- zinc-blende MgSe in F-43m: WC atomic volume 26.9 Å³/atom
- PtTiNb2S8 in P3m1, (0001)-plane biaxial strain: -1.2%: r²SCAN+D3(BJ) lattice parameter a 3.384 Å, unit-cell parameter c 22.97 Å, calculated density 4.996 g/cc, mean NN distance 2.430 Å, minimum first-shell distance around Nb 2.474 Å, distance from niobium to the furthest atom in its first coordination sphere 2.476 Å
- Mg2BC2 in I4/mmm: LDA average DOS within approximately ±0.2 eV of the Fermi level 0.193 states/eV per atom
- rhombohedral lanthanum aluminate: HSE06 computed bandgap 5.46 eV; vs lab value: band gap 5.6 eV (perovskite)
- beta-strontium cyanamide in R-3m, at a pressure of 2 GPa: HSE06 computed lowest direct band-gap energy E_dir 5.517 eV
- PbZnSn2Se4 in Pmmm: r²SCAN+rVV10 (remark: doubtful: it includes the strain energy of another functional's geometry) ΔEf -0.48 eV/atom
- RuIrGe2 in Pmc21: HSE06 average DOS within approximately ±0.2 eV of the Fermi level 0.176 states/eV per atom
- MnGa in Cmcm, shear strain of +1.2% between the [100] and [010] directions: PET-OMat-S (machine-learned potential) E(ε) − E(0) -0.029 meV/atom, shear stress τ -0.053 GPa
- Ca2BrCl7 in P1: PBEsol mh* (harmonic average over directions) 1.857 mₑ, Voigt–Reuss–Hill shear modulus 7.93 GPa, Young's modulus (Voigt–Reuss–Hill average) 20.14 GPa, Γ-point frequency of the computational cell's topmost phonon branch 364.2 cm^-1, ΔH_mix relative to CaCl4 (P-1) and CaBr4 (P-1) 11.44 meV/atom, isotropic Poisson ratio (VRH) 0.269
- NbAsS in Immm: LDA atomic volume 16.8 Å³/atom
- Ca2Rh3 in Immm: BEEF-vdW magnetization M 0.22 μ_B/atom
- BaCaS2 in R-3m, +1.6% biaxial strain in the (0001) plane: DD-r²SCANH computed lowest direct band-gap energy E_dir 4.308 eV
- ZrPt2S2Se4 in Cm: rVV10 atomic volume 22.5 Å³/atom
- La2GaSi2Ge in P-6m2: PBEsol c-axis resistivity–mean free path product 17.95 10⁻¹⁶ Ω m²
- Zr2SSeTe2 in P3m1, +1% strain along the [11-20] axis, no transverse cell relaxation: HSE06+D3(BJ) computed bandgap 0.00 eV
- HfZrPtSe6 in P3m1: optB88-vdW atomic volume 24.5 Å³/atom